DFT results

An O atom (bonded to 1 Ga and 2 Zn; 3.63 Å from the defect) at an O vacancy (charge 0; the missing O was bonded to 2 In and 2 Zn; nearest metals Zn at 1.8 Å, In at 1.9 Å, Zn at 2.1 Å, In at 2.4 Å and Ga at 3.4 Å) in amorphous In-Ga-Zn oxide (In:Ga:Zn = 4:2:3) was studied in r2SCAN (remark: not checked against measurements; a learned potential made the glass; with the core hole its sign may differ), where its initial-state oxygen 1s core-electron binding energy minus its mean value in the film without defects equals -0.36 eV and its O 1s BE shift (initial state only, same atom, defective minus pristine) equals 0.15 eV.

Within r2SCAN, an O atom (bonded to 4 Zn; 2.90 Å from the defect) at interstitial H (charge -1; as H on metal; nearest metals Zn at 1.7 Å, Ga at 1.8 Å, Zn at 2.2 Å, Zn at 3.0 Å and Zn at 3.1 Å) in a-Ga-Zn-O (cation ratio Ga:Zn = 1:5) (remark: not checked against measurements; a learned potential made the glass; usually not the lowest form at this charge; without the cell's charged background, about 0.2 eV higher per unit of positive charge; with the core hole its sign may differ) is found to have an initial-state oxygen 1s core-electron binding energy minus its mean value in the film without defects of -0.10 eV and an O 1s BE shift (initial state only, same atom, defective minus pristine) of -0.26 eV.

An O atom (bonded to 3 Ga; 3.44 Å from the defect) at interstitial H (charge -1; as H on metal; nearest metals In at 1.8 Å, In at 2.2 Å, In at 2.5 Å, Ga at 3.0 Å and Ga at 3.2 Å) in a-In-Ga-O (cation ratio In:Ga = 1:1) was studied in r2SCAN (remark: not checked against measurements; a learned potential made the glass; usually not the lowest form at this charge; without the cell's charged background, about 0.2 eV higher per unit of positive charge; with the core hole its sign may differ), where its initial-state oxygen 1s core-electron binding energy minus its mean value in the film without defects equals -0.20 eV and its O 1s BE shift (initial state only, same atom, defective minus pristine) equals 0.04 eV.

An O atom (bonded to 2 Ga and 1 Zn; 2.86 Å from the defect) at an O vacancy with two H 2.7 and 4.2 Å away (charge +2; as one H on metal and a hydroxyl; the missing O was bonded to 3 Ga; the metals nearest to the vacant site are Ga at 2.0 Å, Ga at 2.1 Å, Ga at 2.4 Å, Ga at 2.8 Å and Ga at 3.4 Å) in a-Ga-Zn-O (cation ratio Ga:Zn = 5:1) was studied in r2SCAN (remark: not checked against measurements; a learned potential made the glass; without the cell's charged background, about 0.2 eV higher per unit of positive charge; with the core hole its sign may differ), where its initial-state oxygen 1s core-electron binding energy minus its mean value in the film without defects equals 0.51 eV and its O 1s BE shift (initial state only, same atom, defective minus pristine) equals -0.03 eV.

An O atom (bonded to 3 Ga and 1 Zn; to 2 Ga and 1 Zn without the defect; 2.30 Å from the defect) at an O vacancy holding one H (charge -1; as H on metal; the missing O was bonded to 1 In and 2 Ga; nearest metals In at 1.8 Å, Ga at 1.8 Å, Ga at 2.4 Å, Ga at 3.2 Å and Ga at 3.3 Å) in a-In–Ga–Zn–O with cation ratio In:Ga:Zn = 1:4:1 was studied in r2SCAN (remark: not checked against measurements; a learned potential made the glass; metals trap two of the electrons, and in HSE06 such forms are almost never as stable as charge +1; without the cell's charged background, about 0.2 eV higher per unit of positive charge; with the core hole its sign may differ), where its initial-state oxygen 1s core-electron binding energy minus its mean value in the film without defects equals -0.04 eV and its O 1s BE shift (initial state only, same atom, defective minus pristine) equals -0.36 eV.

Within r2SCAN, an O atom (bonded to 1 In and 2 Ga; to 1 In, 2 Ga and 1 Zn without the defect; 3.58 Å from the defect) at an O vacancy (charge +2; the missing O was bonded to 1 In and 2 Ga; nearest metals In at 2.2 Å, Ga at 2.4 Å, Ga at 3.2 Å, In at 3.7 Å and Ga at 3.8 Å) in amorphous In-Ga-Zn oxide (In:Ga:Zn = 3:2:1) (remark: not checked against measurements; a learned potential made the glass; without the cell's charged background, about 0.2 eV higher per unit of positive charge; with the core hole its sign may differ) is found to have an initial-state oxygen 1s core-electron binding energy minus its mean value in the film without defects of 0.29 eV and an O 1s BE shift (initial state only, same atom, defective minus pristine) of -0.34 eV.

An O atom (bonded to 2 Ga and 2 Zn; 2.64 Å from the defect) at an O vacancy holding one H (charge -1; as H on metal; the missing O was bonded to 2 Ga and 1 Zn; nearest metals Ga at 1.8 Å, Ga at 1.8 Å, Zn at 2.4 Å, Zn at 3.0 Å and Zn at 3.3 Å) in a-Ga-Zn-O (cation ratio Ga:Zn = 1:1) was studied in r2SCAN (remark: not checked against measurements; a learned potential made the glass; metals trap two of the electrons; without the cell's charged background, about 0.2 eV higher per unit of positive charge; with the core hole its sign may differ), where its initial-state oxygen 1s core-electron binding energy minus its mean value in the film without defects equals -0.34 eV and its O 1s BE shift (initial state only, same atom, defective minus pristine) equals -0.14 eV.

An O atom (bonded to 4 In; 3.38 Å from the defect) at interstitial H (charge -1; as a hydroxyl; nearest metals In at 2.5 Å, In at 2.6 Å, In at 2.8 Å, In at 2.8 Å and In at 3.0 Å) in amorphous In2O3 (a-In2O3) was studied in r2SCAN (remark: not checked against measurements; a learned potential made the glass; it may ionize in a larger cell; metals trap two of the electrons, and in HSE06 such forms are almost never as stable as charge +1; includes a lasting rearrangement of the glass; without the cell's charged background, about 0.2 eV higher per unit of positive charge; with the core hole its sign may differ), where its initial-state oxygen 1s core-electron binding energy minus its mean value in the film without defects equals 0.08 eV and its O 1s BE shift (initial state only, same atom, defective minus pristine) equals 0.04 eV.

Within r2SCAN, an O atom (bonded to 2 In and 1 Zn; 3.32 Å from the defect) at an O vacancy with one H 2.7 Å away (charge -1; as H on metal; the missing O was bonded to 3 In and 1 Zn; the metals nearest to the vacant site are In at 1.5 Å, In at 2.1 Å, Zn at 2.2 Å, In at 2.4 Å and In at 3.7 Å) in amorphous In-Zn oxide (In:Zn = 2:1) (remark: not checked against measurements; a learned potential made the glass; it may ionize in a larger cell; metals trap two of the electrons, and in HSE06 such forms are almost never as stable as charge +1; without the cell's charged background, about 0.2 eV higher per unit of positive charge; with the core hole its sign may differ) is found to have an initial-state oxygen 1s core-electron binding energy minus its mean value in the film without defects of -0.22 eV and an O 1s BE shift (initial state only, same atom, defective minus pristine) of -0.24 eV.

An O atom (neighbours Zn at 1.97 Å (which has 4 O), In at 2.20 Å (3 O), In at 2.23 Å (6 O), In at 2.41 Å (6 O); 2.62 Å from the defect) at an O vacancy (charge 0; the missing O was bonded to 1 In and 2 Zn; nearest metals In at 1.3 Å, Zn at 1.7 Å, Zn at 2.7 Å, Zn at 2.8 Å and Zn at 3.2 Å) in a-In–Ga–Zn–O with cation ratio In:Ga:Zn = 5:1:6 was studied in r2SCAN (remark: not checked against measurements; a learned potential made the glass; includes a lasting rearrangement of the glass; with the core hole its sign may differ), where its initial-state oxygen 1s core-electron binding energy minus its mean value in the film without defects equals 0.44 eV and its O 1s BE shift (initial state only, same atom, defective minus pristine) equals 0.36 eV.

Within r2SCAN, an O atom (bonded to 1 In and 2 Ga; to 2 In and 2 Ga without the defect; 3.79 Å from the defect) at an O vacancy holding one H (charge -1; as H on metal; the missing O was bonded to 3 Ga; nearest metals Ga at 2.0 Å, Ga at 2.0 Å, Ga at 2.6 Å, In at 3.2 Å and Ga at 3.3 Å) in amorphous In-Ga oxide (In:Ga = 1:2) (remark: not checked against measurements; a learned potential made the glass; metals trap two of the electrons, and in HSE06 such forms are almost never as stable as charge +1; without the cell's charged background, about 0.2 eV higher per unit of positive charge; with the core hole its sign may differ) is found to have an initial-state oxygen 1s core-electron binding energy minus its mean value in the film without defects of -0.48 eV and an O 1s BE shift (initial state only, same atom, defective minus pristine) of -0.06 eV.

Within r2SCAN, an O atom (bonded to 2 In and 1 Ga; 3.35 Å from the defect) at an O vacancy holding two H (charge 0; as two H on metals; the missing O was bonded to 1 In, 1 Ga and 1 Zn; nearest metals Ga at 1.7 Å, Zn at 2.0 Å, In at 2.6 Å, Zn at 3.0 Å and In at 3.6 Å) in a-InGaZnO4 (low density, 5.24 g/cc) (remark: not checked against measurements; a learned potential made the glass; includes a lasting rearrangement of the glass; with the core hole its sign may differ) is found to have an initial-state oxygen 1s core-electron binding energy minus its mean value in the film without defects of -0.23 eV and an O 1s BE shift (initial state only, same atom, defective minus pristine) of 0.09 eV.

An O atom (bonded to 3 In and 1 Ga; 2.75 Å from the defect) at interstitial H (charge -1; as H on metal; nearest metals Ga at 1.8 Å, In at 1.9 Å, Ga at 2.5 Å, Ga at 2.9 Å and Ga at 3.1 Å) in a-In-Ga-O (cation ratio In:Ga = 2:1) was studied in r2SCAN (remark: not checked against measurements; a learned potential made the glass; usually not the lowest form at this charge; without the cell's charged background, about 0.2 eV higher per unit of positive charge; with the core hole its sign may differ), where its initial-state oxygen 1s core-electron binding energy minus its mean value in the film without defects equals 0.27 eV and its O 1s BE shift (initial state only, same atom, defective minus pristine) equals -0.11 eV.

Within r2SCAN, an O atom (bonded to 1 In and 2 Ga; 3.94 Å from the defect) at an O vacancy holding one H (charge -1; as H on metal; the missing O was bonded to 1 In, 1 Ga and 1 Zn; nearest metals Zn at 1.7 Å, Ga at 1.9 Å, In at 2.6 Å, Ga at 3.0 Å and Ga at 3.4 Å) in a-In–Ga–Zn–O with cation ratio In:Ga:Zn = 1:2:1 (remark: not checked against measurements; a learned potential made the glass; it may ionize in a larger cell; metals trap two of the electrons, and in HSE06 such forms are almost never as stable as charge +1; without the cell's charged background, about 0.2 eV higher per unit of positive charge; with the core hole its sign may differ) is found to have an initial-state oxygen 1s core-electron binding energy minus its mean value in the film without defects of -0.25 eV and an O 1s BE shift (initial state only, same atom, defective minus pristine) of -0.12 eV.

Within r2SCAN, an O atom (bonded to 1 Ga and 2 Zn; 3.50 Å from the defect) at interstitial H (charge -1; as H on metal; nearest metals Ga at 1.6 Å, Ga at 2.4 Å, Zn at 3.0 Å, Zn at 3.2 Å and Zn at 3.3 Å) in a-Ga-Zn-O (cation ratio Ga:Zn = 1:2) (remark: not checked against measurements; a learned potential made the glass; usually not the lowest form at this charge; includes a lasting rearrangement of the glass; without the cell's charged background, about 0.2 eV higher per unit of positive charge; with the core hole its sign may differ) is found to have an initial-state oxygen 1s core-electron binding energy minus its mean value in the film without defects of -0.38 eV and an O 1s BE shift (initial state only, same atom, defective minus pristine) of 0.06 eV.

Within r2SCAN, an O atom (bonded to 3 In and 1 Zn; 3.58 Å from the defect) at an O vacancy (charge +2; the missing O was bonded to 4 In; nearest metals In at 2.0 Å, In at 2.3 Å, In at 2.3 Å, In at 2.4 Å and Ga at 3.8 Å) in amorphous In-Ga-Zn oxide (In:Ga:Zn = 2:3:1) (remark: not checked against measurements; a learned potential made the glass; includes a lasting rearrangement of the glass; without the cell's charged background, about 0.2 eV higher per unit of positive charge; with the core hole its sign may differ) is found to have an initial-state oxygen 1s core-electron binding energy minus its mean value in the film without defects of -0.03 eV and an O 1s BE shift (initial state only, same atom, defective minus pristine) of -0.10 eV.

An O atom (bonded to 4 Zn; 2.62 Å from the defect) at interstitial H (charge -1; as H on metal; nearest metals Zn at 1.6 Å, Zn at 1.7 Å, Zn at 2.0 Å, Zn at 2.6 Å and Zn at 3.4 Å) in a-In-Zn-O (cation ratio In:Zn = 1:3) was studied in r2SCAN (remark: not checked against measurements; a learned potential made the glass; usually not the lowest form at this charge; without the cell's charged background, about 0.2 eV higher per unit of positive charge; with the core hole its sign may differ), where its initial-state oxygen 1s core-electron binding energy minus its mean value in the film without defects equals -0.19 eV and its O 1s BE shift (initial state only, same atom, defective minus pristine) equals -0.07 eV.

Within r2SCAN, an O atom (bonded to 4 In; to 3 In without the defect; 2.56 Å from the defect) at an O vacancy with one H 3.4 Å away (charge -1; as H on metal; the missing O was bonded to 3 In and 1 Zn; the metals nearest to the vacant site are Zn at 1.6 Å, In at 1.9 Å, In at 1.9 Å, In at 2.8 Å and In at 3.4 Å) in a-In-Zn-O (cation ratio In:Zn = 1:1) (remark: not checked against measurements; a learned potential made the glass; it may ionize in a larger cell; metals trap two of the electrons, and in HSE06 such forms are almost never as stable as charge +1; without the cell's charged background, about 0.2 eV higher per unit of positive charge; with the core hole its sign may differ) is found to have an initial-state oxygen 1s core-electron binding energy minus its mean value in the film without defects of 0.27 eV and an O 1s BE shift (initial state only, same atom, defective minus pristine) of 0.51 eV.

An O atom (bonded to 1 In and 2 Zn; to 2 In and 2 Zn without the defect; 1.67 Å from the defect) at interstitial H (charge +1; as a hydroxyl; nearest metals In at 2.5 Å, Ga at 2.5 Å, Zn at 2.9 Å, In at 2.9 Å and In at 3.1 Å) in a-In–Ga–Zn–O with cation ratio In:Ga:Zn = 5:1:3 was studied in r2SCAN (remark: not checked against measurements; a learned potential made the glass; includes a lasting rearrangement of the glass; without the cell's charged background, about 0.2 eV higher per unit of positive charge; with the core hole its sign may differ), where its initial-state oxygen 1s core-electron binding energy minus its mean value in the film without defects equals 0.25 eV and its O 1s BE shift (initial state only, same atom, defective minus pristine) equals 0.01 eV.

Within r2SCAN, an O atom (bonded to 4 Ga; 2.75 Å from the defect) at an O vacancy holding one H (charge +1; as H on metal; the missing O was bonded to 1 In and 2 Ga; nearest metals Ga at 1.6 Å, In at 2.3 Å, Ga at 2.7 Å, Ga at 2.9 Å and Ga at 3.2 Å) in a-In-Ga-O (cation ratio In:Ga = 1:5) (remark: not checked against measurements; a learned potential made the glass; includes a lasting rearrangement of the glass; without the cell's charged background, about 0.2 eV higher per unit of positive charge; with the core hole its sign may differ) is found to have an initial-state oxygen 1s core-electron binding energy minus its mean value in the film without defects of 0.40 eV and an O 1s BE shift (initial state only, same atom, defective minus pristine) of 0.38 eV.

Within r2SCAN, an O atom (bonded to 2 In and 2 Zn; 2.65 Å from the defect) at an O vacancy (charge +2; the missing O was bonded to 1 In and 3 Zn; nearest metals Zn at 1.7 Å, Zn at 1.9 Å, Zn at 2.5 Å, In at 2.7 Å and Zn at 3.3 Å) in amorphous In-Zn oxide (In:Zn = 1:5) (remark: not checked against measurements; a learned potential made the glass; includes a lasting rearrangement of the glass; without the cell's charged background, about 0.2 eV higher per unit of positive charge; with the core hole its sign may differ) is found to have an initial-state oxygen 1s core-electron binding energy minus its mean value in the film without defects of 0.59 eV and an O 1s BE shift (initial state only, same atom, defective minus pristine) of 0.29 eV.

Within r2SCAN, an O atom (bonded to 1 In, 2 Ga and 1 Zn; 3.49 Å from the defect) at interstitial H (charge -1; as a hydroxyl; nearest metals Ga at 2.5 Å, Zn at 2.6 Å, Zn at 2.6 Å, Zn at 2.9 Å and Ga at 2.9 Å) in a-In–Ga–Zn–O with cation ratio In:Ga:Zn = 1:1:4 (remark: not checked against measurements; a learned potential made the glass; it may ionize in a larger cell; metals trap two of the electrons, and in HSE06 such forms are almost never as stable as charge +1; without the cell's charged background, about 0.2 eV higher per unit of positive charge; with the core hole its sign may differ) is found to have an initial-state oxygen 1s core-electron binding energy minus its mean value in the film without defects of 0.06 eV and an O 1s BE shift (initial state only, same atom, defective minus pristine) of -0.20 eV.

Within r2SCAN, an O atom (bonded to 4 In; 2.89 Å from the defect) at interstitial H (charge -1; as a hydroxyl; nearest metals Ga at 2.4 Å, In at 2.7 Å, In at 2.7 Å, In at 2.9 Å and In at 3.1 Å) in a-In–Ga–Zn–O with cation ratio In:Ga:Zn = 4:1:1 (remark: not checked against measurements; a learned potential made the glass; metals trap two of the electrons, and in HSE06 such forms are almost never as stable as charge +1; includes a lasting rearrangement of the glass; without the cell's charged background, about 0.2 eV higher per unit of positive charge; with the core hole its sign may differ) is found to have an initial-state oxygen 1s core-electron binding energy minus its mean value in the film without defects of 0.12 eV and an O 1s BE shift (initial state only, same atom, defective minus pristine) of 0.18 eV.

An O atom (bonded to 1 Ga and 2 Zn; 3.98 Å from the defect) at an O vacancy (charge 0; the missing O was bonded to 2 Ga and 1 Zn; nearest metals Ga at 1.5 Å, Ga at 1.6 Å, Zn at 1.9 Å, Ga at 3.5 Å and Zn at 3.5 Å) in a-In–Ga–Zn–O with cation ratio In:Ga:Zn = 1:3:2 was studied in r2SCAN (remark: not checked against measurements; a learned potential made the glass; with the core hole its sign may differ), where its initial-state oxygen 1s core-electron binding energy minus its mean value in the film without defects equals 0.38 eV and its O 1s BE shift (initial state only, same atom, defective minus pristine) equals 0.09 eV.

Within r2SCAN, an O atom (bonded to 2 In and 2 Zn; 3.09 Å from the defect) at an O vacancy (charge 0; the missing O was bonded to 1 In and 3 Zn; nearest metals Zn at 1.5 Å, Zn at 1.7 Å, Zn at 1.8 Å, In at 2.8 Å and In at 2.9 Å) in a-In-Zn-O (cation ratio In:Zn = 1:2) (remark: not checked against measurements; a learned potential made the glass; with the core hole its sign may differ) is found to have an initial-state oxygen 1s core-electron binding energy minus its mean value in the film without defects of 0.11 eV and an O 1s BE shift (initial state only, same atom, defective minus pristine) of 0.17 eV.

An O atom (bonded to 2 In and 1 Ga; 2.53 Å from the defect) at interstitial H (charge -1; as a hydroxyl; nearest metals Ga at 2.4 Å, In at 2.4 Å, In at 2.5 Å, In at 2.7 Å and In at 3.5 Å) in a-In-Ga-O (cation ratio In:Ga = 3:1) was studied in r2SCAN (remark: not checked against measurements; a learned potential made the glass; metals trap two of the electrons, and in HSE06 such forms are almost never as stable as charge +1; includes a lasting rearrangement of the glass; without the cell's charged background, about 0.2 eV higher per unit of positive charge; with the core hole its sign may differ), where its initial-state oxygen 1s core-electron binding energy minus its mean value in the film without defects equals 0.09 eV and its O 1s BE shift (initial state only, same atom, defective minus pristine) equals -0.11 eV.

An O atom (bonded to 2 In and 1 Zn; 3.98 Å from the defect) at interstitial H (charge -1; as H on metal; nearest metals In at 1.9 Å, In at 2.0 Å, In at 2.9 Å, Zn at 3.1 Å and Zn at 3.4 Å) in amorphous In-Zn oxide (In:Zn = 5:1) was studied in r2SCAN (remark: not checked against measurements; a learned potential made the glass; usually not the lowest form at this charge; without the cell's charged background, about 0.2 eV higher per unit of positive charge; with the core hole its sign may differ), where its initial-state oxygen 1s core-electron binding energy minus its mean value in the film without defects equals 0.32 eV and its O 1s BE shift (initial state only, same atom, defective minus pristine) equals 0.05 eV.

Within r2SCAN, an O atom (bonded to 1 In, 1 Ga and 1 Zn; 3.99 Å from the defect) at an O vacancy holding two H (charge +2; as one H on metal and a hydroxyl; the missing O was bonded to 2 In and 2 Zn; nearest metals In at 2.1 Å, In at 2.2 Å, Zn at 2.6 Å, Zn at 3.1 Å and Zn at 3.2 Å) in a-In–Ga–Zn–O with cation ratio In:Ga:Zn = 2:1:3 (remark: not checked against measurements; a learned potential made the glass; without the cell's charged background, about 0.2 eV higher per unit of positive charge; with the core hole its sign may differ) is found to have an initial-state oxygen 1s core-electron binding energy minus its mean value in the film without defects of 0.28 eV and an O 1s BE shift (initial state only, same atom, defective minus pristine) of 0.06 eV.

Within r2SCAN, an O atom (neighbours Ga at 1.81 Å (which has 4 O), Ga at 1.84 Å (5 O), Zn at 2.06 Å (4 O)) in a-Ga-Zn-O (cation ratio Ga:Zn = 2:1) (defect-free, quenched sample 8) (remark: not checked against measurements; a learned potential made the glass) is found to have an initial-state oxygen 1s core-electron binding energy minus its mean value in the film without defects of -0.14 eV.

Within r2SCAN, an O atom (bonded to 1 In, 2 Ga and 1 Zn; 2.83 Å from the defect) at interstitial H (charge +1; as a hydroxyl; nearest metals Zn at 2.5 Å, In at 2.5 Å, In at 2.8 Å, In at 2.9 Å and Ga at 2.9 Å) in a-In–Ga–Zn–O with cation ratio In:Ga:Zn = 3:1:2 (remark: not checked against measurements; a learned potential made the glass; without the cell's charged background, about 0.2 eV higher per unit of positive charge; with the core hole its sign may differ) is found to have an initial-state oxygen 1s core-electron binding energy minus its mean value in the film without defects of -0.03 eV and an O 1s BE shift (initial state only, same atom, defective minus pristine) of 0.09 eV.

Within r2SCAN, an O atom (bonded to 4 In; 2.77 Å from the defect) at interstitial H (charge +1; as a hydroxyl; nearest metals In at 2.5 Å, In at 2.6 Å, In at 2.6 Å, In at 2.7 Å and In at 3.2 Å) in amorphous In-Ga-Zn oxide (In:Ga:Zn = 10:1:1) (remark: not checked against measurements; a learned potential made the glass; without the cell's charged background, about 0.2 eV higher per unit of positive charge; with the core hole its sign may differ) is found to have an initial-state oxygen 1s core-electron binding energy minus its mean value in the film without defects of 0.40 eV and an O 1s BE shift (initial state only, same atom, defective minus pristine) of 0.10 eV.

An O atom (bonded to 3 In and 1 Ga; 3.28 Å from the defect) at an O vacancy with one H 2.6 Å away (charge -1; as H on metal; the missing O was bonded to 3 In; the metals nearest to the vacant site are In at 1.7 Å, In at 1.8 Å, In at 2.3 Å, In at 3.1 Å and Ga at 3.4 Å) in amorphous In-Ga-Zn oxide (In:Ga:Zn = 2:1:1) was studied in r2SCAN (remark: not checked against measurements; a learned potential made the glass; it may ionize in a larger cell; metals trap two of the electrons, and in HSE06 such forms are almost never as stable as charge +1; without the cell's charged background, about 0.2 eV higher per unit of positive charge; with the core hole its sign may differ), where its initial-state oxygen 1s core-electron binding energy minus its mean value in the film without defects equals 0.49 eV and its O 1s BE shift (initial state only, same atom, defective minus pristine) equals -0.11 eV.